Calculated properties

We ran a mean-field microkinetic model on r2SCAN+rVV10//rev-vdW-DF2 (worse than guessing on published processes) on thermal ALD of CoSi2 on Co/Si-terminated CoSi2(110) using Co2(CO)8, SiH4 and H2 in sequence (doses: 10 Pa for 2 s then 100 Pa for 10 s then 100 Pa for 10 s, with 5 s purges) (remark: this model missed its lab check; growth from the precursor alone may be false; the model has no sink for the precursor's carbon, so any that stays limits growth; self-limited growth, with solid SiO2 favoured; the amount may depend on the film's assumed reach) and found that its net growth per cycle (GPC) of Co at 100 °C is 28 atoms/nm² and its net growth per cycle (GPC) of Si at 100 °C is 56 atoms/nm².
When thermal ALD of Co on Co(0001) from Co(EtCp)2, then H2O (doses: 10 Pa for 2 s then 100 Pa for 10 s, with 5 s purges) is calculated with a mean-field microkinetic model on r2SCAN+rVV10//rev-vdW-DF2 (worse than guessing on published processes) (remark: this model missed its lab check; the model has no sink for the precursor's carbon, so any that stays limits growth; saturation is unsure, as dense layers rebuild the surface; self-limited growth, with solid C favoured), the net growth per cycle (GPC) of Co at 300 °C is 0.99 atoms/nm².